r2SCAN0 predicts that Ga3AlPN2As (space group Pm, #6) (remark: doubtful: it includes the strain energy of another functional's geometry) has an energy of mixing from Ga3AlP3As and Ga3AlN3As in the Pm structure of 23.75 meV/atom.
r2SCAN+rVV10 predicts that a Zr6Ru5Pd(001) slab (space group Immm, #71) (13.8 Å thick) (remark: doubtful: it includes the strain energy of another functional's geometry) has a surface energy of 2.35 J/m2.
DFT-PBEsol gives the (100) surface of ZrIrAs (space group Imm2) (6.2 Å film) a density of states within about 0.2 eV of the Fermi level of 0.509 states/eV per atom.
DFT-PBEsol predicts that a neutral Sc vacancy (12-fold site) in Sc3Si (space group Pnma) (32-atom cell, Sc-rich) has a formation energy of 2.80 eV.
r2SCAN+rVV10 predicts that Ga3NP2 (space group Imm2, #44) has a calculated smallest direct gap of 0.693 eV.
DFT (LDA) predicts that La2YNi2B2N3 (space group I4/mmm, #139) (remark: doubtful: it includes the strain energy of another functional's geometry) has a formation energy of -1.27 eV/atom.
HISS gives an Ir2Pt(0001) slab (space group P-3m1, #164) (13.4 Å thick) a density of states within about 0.2 eV of the Fermi level of 0.963 states/eV per atom.
DFT-HSE06 predicts that an arsenic-for-sulfur substitution (As_S) in BeCd3S4 (space group P-43m, #215) (1 of 16 replaced) has a calculated widest gap near the Fermi level of 2.008 eV and a calculated gap between filled and empty levels of 0.000 eV.
DFT-r2SCAN gives neutral antisite gallium on the tungsten sublattice (Ga_W) in WCo2Ga (space group P4/mmm, #123) (32-atom supercell) a density of states within about 0.4 eV of the Fermi level of 0.571 states/eV per atom.
DFT-r2SCAN gives the (100) surface of Hf2ZrN (space group Cmmm) (7.2 Å film) a surface energy of 1.91 J/m2.
DFT-HSE06 gives a slab cut parallel to the (100) plane of NbRh5 (thickness ≈ 8 Å, Ta substituted for the outermost Nb) a work function of 4.85 eV.
DFT-PBEsol predicts that a neutral zinc vacancy (V_Zn) in ZrPd6Zn (space group P4/mmm, #123) (32-atom supercell) has a density of states within about 0.4 eV of the Fermi level of 0.726 states/eV per atom.
DFT-HSE06 predicts that PbBiSbO6 (space group P312, #149) has a formation energy of -1.15 eV/atom.
DFT-r2SCAN predicts that BaIr2Ga9 (space group P6/mmm) has a density of states within about 0.4 eV of the Fermi level of 0.176 states/eV per atom.
DFT-HSE06 predicts that a mercury-for-aluminum substitution (Hg_Al) in MnIr3Al2 (space group P-3m1, #164) (1 of 12 replaced) has a density of states within about 0.4 eV of the Fermi level of 0.211 states/eV per atom, a spin polarisation near the Fermi level of 36.40 % and a largest spin moment on one atom of 4.141 μB.
DFT-HSE06 predicts that an YGa3Al2(11-20) slab (space group P-3m1, #164) (4.5 Å thick) (remark: doubtful: it includes the strain energy of another functional's geometry) has a surface energy of 0.94 J/m2.
HISS+SOC gives Ba substituting for Ca in CaPdBN (space group P4/nmm) (1 in 16) a calculated widest gap near the Fermi level of 0.365 eV and a calculated gap between filled and empty levels of 0.365 eV.
DFT-HSE06 gives a scandium-for-yttrium substitution (Sc_Y) in thortveitite-type Y2Si2O7 (Sc doping level: 10%) a lattice constant a of 6.829 Å, a lattice constant b of 8.942 Å, a lattice constant c of 4.728 Å, a mean distance from the doped site to its 6 nearest neighbours of 2.143 Å and a change in volume per atom of -1.334 %.
DFT-r2SCAN predicts that a neutral Hf-on-Ti antisite (site 1 of 2) in HfTi3Zn4 (space group P4/mmm) (32-atom cell) has a mean outward shift of the defect site's first shell of neighbours of 0.071 Å and a largest shift of a host atom of 0.075 Å.
PET-OMat-S (machine-learned potential) gives Ni3InAl2 (space group P4/mmm, #123) a lowest optical phonon at the zone centre (negative if imaginary) of 97.81 cm⁻¹.
DFT-r2SCAN gives Si13C (space group Imm2, #44) a calculated gap between filled and empty levels of 0.017 eV.
PET-OMat-S (machine-learned potential) predicts that Sc4FeRh3 (space group I4/mmm, #139) has a shear modulus (Hill average) of 59.65 GPa, a Young's modulus (Hill average) of 154.9 GPa, an elastic constant C11 of 204.1 GPa, an elastic constant C12 of 102.3 GPa, an elastic constant C13 of 77.69 GPa and an elastic constant C33 of 228.3 GPa.
DFT-r2SCAN gives Au4Cu2Zn3 (space group C2/m, #12) a formation energy of -0.15 eV/atom.
DFT-r2SCAN gives Ta2Mo3CrN6 (space group C2/m, #12) a formation energy of -0.70 eV/atom.
DFT-r2SCAN gives a chlorine-for-tellurium substitution (Cl_Te) (next to 6 Pb) in Pb2SnSTe2 (space group P3m1, #156) (1 of 8 replaced) a lattice constant a of 4.468 Å and a mean distance from the doped site to its 6 nearest neighbours of 3.256 Å.
r2SCAN+D3(BJ) predicts that an atomically thin sheet of MoSeTe (space group Pnnm, #58) (2L) has a calculated smallest direct gap of 1.293 eV.
Measurements on BaCrO4 (Pnma) find a band gap of 2.63 eV. mBJ gives BaCrO4 (space group I41/a, #88) a calculated widest gap near the Fermi level of 3.382 eV and a calculated gap between filled and empty levels of 3.382 eV.
DFT-r2SCAN gives a phosphorus-for-nitrogen substitution (P_N) (site 2 of 5) in Hf4Ti3C2N5 (space group R3m, #160) (P doping level: 6.67%) a density of states within about 0.4 eV of the Fermi level of 0.306 states/eV per atom.
r2SCAN+rVV10 predicts that a tin-for-aluminum substitution (Sn_Al) (14-fold site) in LuMn4Al8 (space group C2/m, #12) (1 of 16 replaced) has a substitution energy of 0.75 eV.
HSEsol gives an ordered Ba0.5Sr1.5Zn(110) slab (space group C2/m, #12) (12.8 Å thick) a density of states within about 0.2 eV of the Fermi level of 0.968 states/eV per atom.
LMBJ predicts that a gallium-for-indium substitution (Ga_In) (site 2 of 2) in ordered InP0.5As0.5 (space group Pmc21, #26) (1 of 16 replaced) has a calculated widest gap near the Fermi level of 1.085 eV and a calculated gap between filled and empty levels of 1.085 eV.
MS-PBEl predicts that a potassium-for-barium substitution (K_Ba) (site 2 of 2) in 6H-BaFeO3 (1 of 6 replaced) has a density of states within about 0.4 eV of the Fermi level of 0.169 states/eV per atom, a spin polarisation near the Fermi level of -93.59 %, a net spin moment of the cell of 21 μB and a largest spin moment on one atom of 3.830 μB.